formula & symmetry & theory & mean distance from the Pb site to its first shell of neighbours [Å] \\
\hline
Pb2CGe & Cm & GGA-PBE & 2.526 \\
monoclinic Pb₄SSeTe₂ & Pm & rev-vdW-DF2 & 3.145 \\
C$_3$GePb$_4$ & Cm & GGA-PBE & 2.952 \\
GePb2C3 & C2/m & GGA-PBEsol & 2.586 \\